YScO3 in P63cm by DFT-HSE06 -> volume 13.3 Å³ per atom
SrY3Si4 in Pmmn by DFT-PBEsol -> bulk modulus 72 GPa
LiIrCuZn3(11-20) surface in P3m1 by DFT-r2SCAN -> adsorption energy of whole CH4 in r2SCAN -0.11 eV
MgPtGa2 in Cmcm by DFT-r2SCAN -> net moment 0.00 μB per atom
anti-Ruddlesden-Popper Ba4Sb2O in I4/mmm by an optimally tuned hybrid (PBE-based, with a spin-orbit correction) -> computed excess of the least direct gap over the band gap, by the optimally tuned hybrid 0.00 eV
CsPdBi in P21/m by rev-vdW-DF2 -> computed band gap 0.00 eV
Fe3Ni5Al in Cmmm by DFT-r2SCAN -> net moment 1.27 μB per atom
La2PtSe2 in Pnma by r²SCAN+rVV10 -> energy of formation -1.85 eV per atom